Calculated properties

Crystal & Symmetry & System & Functional & Substitution energy [eV] \\
\hline
L10 VRh & - & substitutional Ag on the vanadium site, site fraction 1/16 & PBEsol & 1.36 \\
MgSc3Ru2 & P4/mmm & substitutional Ni on the Ru site, site fraction 1/8 & PBEsol & 0.13 \\